Crystal	Space group	System	Method	Remark	Result
amorphous Al₂O₃ film surface with an areal OH density of 7.2/nm²	-	reaction C2F3O2* + H* → CF3COOH at a full inhibitor layer of CF3COOH (bound by CF3COOH + OH* → C2O2F3* + H2O; 3.6 per nm²), lateral cell area: 1.11 nm²	transition-state theory on HSE06-D3(BJ)//r2SCAN+rVV10	r2SCAN+rVV10 missed its lab check on layers' densities and losses; one patch of a glass that a learned potential made; the loss may only thin the layer; the slab has a lower form	base-10 logarithm of the per-site net rate in s⁻¹ at 150 °C, assuming no competing reactions 0.2; base-10 logarithm of the per-site net rate in s⁻¹ at 250 °C, assuming no competing reactions 3.6; base-10 logarithm of the per-site net rate in s⁻¹ at 350 °C, assuming no competing reactions 5.8; base-10 logarithm of the per-site net rate in s⁻¹ at 450 °C, assuming no competing reactions 7.2
0.25 ML O(fcc)/Ir(111)-(2×2)	-	surface Ir atom (bonded to 9 Ir, and to N of the adsorbate; 1.2 Å below the adsorbate-free surface's top heavy atom) beside intact adsorbed N2H4, θ = 0.98 nm⁻²	r2SCAN on r2SCAN+rVV10 geometries	-	ground-state Bader charge of Ir 0.11 e; final-state partial charge on Ir from Bader analysis, including the charge of the core hole -0.05 e
polar orthorhombic (Pca21) Hf0.5Zr0.5O2 with La on 6.25% of the cation sites, Ga on 6.25% of the cation sites and compensating vacancies on 3.12% of the O sites	-	stress-free, one quasi-random Hf14Zr14La2Ga2O62 cell	DFT-HSE06	not checked against measurements	unit-cell dimension a 5.270 angstrom; cell parameter b 5.052 angstrom; c-axis lattice parameter 5.120 angstrom
amorphous Si₃N₄ with 4.3×10¹⁴ cm⁻² NH₂ and 4.3×10¹⁴ cm⁻² NH	-	reaction Ru(dmbd)(CO)3 → RuC9H10O3(NH2)* (in which the surface's Si-N bond parts, with what it took from the surface in brackets; Ru(dmbd)(CO)3 = tricarbonyl(2,3-dimethylbutadiene)ruthenium) at a full inhibitor layer of acetic acid (bound by AcOH + NH2* → C2H3O2* + NH3; 4.3 per nm²), 1.16 nm² periodic slab, gas held at 10 Pa	transition-state theory on rev-vdW-DF2//r2SCAN+rVV10	not checked against measurements; its edge-sharing tetrahedra may be unusually reactive; one patch of a glass that a learned potential made; the slab has a lower form; with estimated vibrations	base-10 logarithm of the per-site net rate in s⁻¹ at 150 °C, assuming no competing reactions -17.2; base-10 logarithm of the per-site net rate in s⁻¹ at 250 °C, assuming no competing reactions -14.6; base-10 logarithm of the per-site net rate in s⁻¹ at 350 °C, assuming no competing reactions -13.8
layer of adsorbed NH on Si-terminated TiSi(210) (lattice parameters b < c < a)	-	simulation cell of 0.97 nm² in the surface plane	RPBE//rev-vdW-DF2	not checked against measurements; the surface itself rearranges	adsorbate formation energy averaged over the layer, 14.4 nm⁻², with chemical potentials set by NH₃(g) and H₂(g) 0.17 eV; adsorbate formation energy averaged over the layer, 16.4 nm⁻², with chemical potentials set by NH₃(g) and H₂(g) 0.25 eV; adsorbate formation energy averaged over the layer, 18.5 nm⁻², with chemical potentials set by NH₃(g) and H₂(g) 0.50 eV
slab model of the antipolar orthorhombic Pbca ZrO₂ (201) surface (free-standing, 5 cation layers)	-	indices defined for lattice constants 10.1, 5.3, 5.1 Å, nothing adsorbed	r2SCAN+rVV10	not checked against measurements; it may have no barrier to the lower form; only metastable; the k-mesh can miss a band edge	electron affinity from the bulk band edge for the surface with the higher vacuum level 2.62 eV; depth of the bulk conduction band minimum below vacuum on the lower-vacuum-level side 2.33 eV
single N-for-O substitution in an amorphous oxide with cation composition In:Ga:Zn = 3:2:1	-	O site, originally CN = 4 with r(O–Ga) = 1.85, 1.97 Å and r(O–In) = 2.25, 2.63 Å, EC − EF = 0, w.r.t. ½N₂ and ½O₂	DFT-r2SCAN	a learned potential made the glass; not checked against measurements, and a related check on crystals missed; a single hole may be bound too weakly; one site in one model	E_f (q = 0) 4.55 eV
neutral Be atom interacting with a neutral La atom in vacuum	-	zero of energy at infinitely separated atoms, lowest electronic state obtained	scalar-relativistic ωB97M-V	not checked against measurements	pair interaction energy at an interatomic distance of 1.5 Å 6.986 eV; pair interaction energy at an interatomic distance of 1.6 Å 4.903 eV; pair interaction energy at an interatomic distance of 1.8 Å 2.507 eV; pair interaction energy at an interatomic distance of 2 Å 0.808 eV; pair interaction energy at an interatomic distance of 2.2 Å -0.032 eV; pair interaction energy at an interatomic distance of 2.4 Å -0.396 eV
α-quartz SiO₂(0001) with 9.7 geminal OH groups per nm²	-	etch step (*O)SiF3 + HF(g) → *OH + SiF4(g) (HF breaking the last Si-O back bond, with a neighbouring group of the surface as the proton's relay; once the site has reacted with 1 HF), lateral cell area of 1.44 nm²	rev-vdW-DF2//r2SCAN+rVV10	not checked against measurements	adsorption energy of the unreacted molecule (negative = exothermic) -0.55 eV; E_rxn, isolated reactants to isolated products -0.38 eV; reaction energy with products still adsorbed, relative to the separated reactants -0.68 eV; energy to desorb the gaseous product 0.30 eV
hexagonal lanthanum oxide	P3̄m1	oxygen divacancy, charge -2, spin 1, on the O site with 6 La at a mean 2.73 Å and the O site with 4 La at a mean 2.39 Å, about Cs symmetry, nucleus: La with 6 O at 2.38 to 2.85 Å, 3.69 Å from the atom with the most spin	PBEsol on HSE06 geometries	-	Voronoi atomic spin population ρ 0.131 electrons
Si2N2O	Cmc21	vacancy of N next to interstitial H, charge -1, spin 1/2, about C1 symmetry, nucleus: O with 2 Si at 1.62 to 1.66 Å, 1.66 Å from the atom with the most spin	r2SCAN on HSE06 geometries	this charge is never the stable one; in a test radical the isotropic part was over 25% off the all-electron value	isotropic hyperfine parameter a for ¹⁷O -11.7 MHz; uniaxial hyperfine constant b of the oxygen-17 nucleus (A∥ = a + 2b) -3.28 MHz
Ru(0001) surface with a 1/4 ML p(2×2) oxygen adlayer in hcp hollow sites	-	Cl atom (in Cl4Si2; bonded to Si; one of 2 alike) of reacted Si2Cl6 (split into Cl4Si2 (on O and Ru) and 2 × Cl (on Ru)), θ = 0.99 nm⁻²	RPBE ΔSCF on r2SCAN+rVV10 geometries	its lab check passed, but had no case like this; other products may be lower	BE(Cl 2p3/2) relative to the Fermi edge with single-line experimental calibration 198.75 eV
low-density amorphous InGaZnO₄ (5.24 g/cm³)	-	In atom (neighbours O at 2.05, 2.08, 2.19, 2.19 and 2.20 Å; nearest metal Zn at 3.03 Å; 4.69 Å from the defect) at an O vacancy (charge +1; the missing O was bonded to 2 Ga and 1 Zn; nearest metals Ga at 1.8 Å, Zn at 2.1 Å, Ga at 2.5 Å, In at 3.4 Å and In at 3.7 Å)	DFT-r2SCAN	a learned potential made the glass; this form is never the stable one in HSE06	Ns↑ − Ns↓ in the atom's PAW sphere 0.001 electrons; spin-up minus spin-down p occupancy of the atom's PAW sphere 0.000 electrons; on-site d spin population (PAW sphere) 0.001 electrons
cubic yttrium oxide	-	arsenic replacing yttrium, at the 8a Wyckoff position with 6 O nearest neighbours, average distance 2.28 Å	DFT-r2SCAN	-	Q_Bader(As), q = +2 2.72 e; Q_Bader(As), q = 0 1.75 e; Q_Bader(As), q = -2 0.50 e
α-AlF₃ (011̄2) surface with one additional AlF₃ unit on it	-	ligand transfer F* + Sn(acac)2 → acac* + SnF(acac), which hands acac to the added Al atom (originally bonded to 5 F), lateral cell area of 1.92 nm²	ωB97M-V//r2SCAN+rVV10	r2SCAN+rVV10 missed its lab check on barriers; a barrierless path may exist; a lower path may exist; the product has a lower form	maximum energy climb along the path through desorption, from any state to a later one 1.65 eV
the gas-phase abstraction GeCl2 + H → GeCl + HCl	-	-	CCSD(T)//ωB97X-D3(BJ)	-	enthalpy of reaction at 298 K -29.6 kJ/mol
H₂O₂/Si(100)-(2×1)-H (one H bonded to each dimer atom)	-	molecular adsorption, coverage 0.85 nm⁻²	r2SCAN+rVV10	at best metastable, as a reacted form is lower in r2SCAN+rVV10	min. nonbonded d(H···H), adsorbate-surface 1.82 angstrom; largest change in O-H bond length on adsorption 0.006 angstrom; largest Δd(O-O) on adsorption -0.002 angstrom
oxygen vacancy in 2:1:1 amorphous In-Ga-Zn oxide (In:Ga:Zn cation ratio)	-	EF − E_CBM = 0, Δμ = 0 with respect to ½O₂	HISS	a learned potential made the glass; not checked against measurements	site-to-site standard deviation of the formation energy in charge state +2 0.77 eV
Si dangling bond backed by three Si atoms near the interface of SiO₂ on Si₀.₇₅Ge₀.₂₅(001) under strain to Si	-	d_int = 0.8 Å (in Si₀.₇₅Ge₀.₂₅, from interface #2)	DFT-HSE06	one site in one model; one charge is only metastable; this method failed its lab check on Si and SiC	+1/0 CTL relative to the Si₀.₇₅Ge₀.₂₅ VBM -0.31 eV
amorphous 2:1:2 indium-gallium-zinc oxide	-	O atom (neighbours Ga at 1.90 Å (which has 3 O), In at 2.19 Å (6 O), In at 2.20 Å (6 O), Zn at 2.42 Å (6 O); 3.03 Å from the defect) at an O vacancy (charge +1; the missing O was bonded to 3 In and 1 Ga; nearest metals Ga at 1.8 Å, In at 2.4 Å, In at 2.4 Å, In at 2.5 Å and Ga at 3.6 Å)	LAK on r2SCAN geometries	not checked against measurements; a learned potential made the glass; this form is never the stable one in HSE06	¹⁷O isotropic hyperfine coupling constant -37.1 MHz; ¹⁷O HFC tensor principal value of least magnitude -27.0 MHz; intermediate-magnitude principal value of the ¹⁷O hyperfine tensor -27.3 MHz; principal ¹⁷O HFCC (largest in magnitude) -57.1 MHz
body-centered tetragonal niobium dioxide	I4₁/a	aluminum interstitial defect	DFT-r2SCAN	this charge state isn't settled	closest aluminum–oxygen distance, charge state +3 1.79 angstrom
monoclinic HfO2(001) on amorphous SiO2	-	O atom (bonded to 3 Hf at 2.03 to 2.24 Å; 2.2 Å from the defect's centre; 2.9 Å into the monoclinic HfO2 from the interface) at an O vacancy (charge +2; 1.8 Å into the monoclinic HfO2 from the interface) in a stack	HSE06 ΔSCF	atoms' shifts narrowly missed their lab check; one small model of the interface; atoms move off their sites	O 1s core-level shift relative to the same atom in the defect-free structure 0.79 eV
the gas-phase reaction Ge(SiH3)4 → Ge(SiH3)3 + SiH3	-	-	PBE0-D3(BJ)	-	DH_298 (bond dissociation enthalpy) 285.0 kJ/mol; reaction entropy at 298 K and 1 bar 176 J/(mol K)
sublimation Al6(C3H7N)6H6(s) → Al6(C3H7N)6H6(g) (C3H7N has SMILES CC(C)[N-2])	-	molecular solid crystallizing in P1̄, primitive cell containing 4 formula units	rev-vdW-DF2	this method missed its lab check on differences between like compounds; this functional's sublimation energies depend on the pseudopotentials	static-lattice sublimation energy 150.0 kJ/mol; ΔH_subl at 298 K (est., static energy less 2RT) 145.0 kJ/mol; ΔE (crystal → unrelaxed gas-phase molecules) 154.4 kJ/mol; molecular relaxation energy (gas-phase minimum minus isolated molecule at its crystal geometry) -4.4 kJ/mol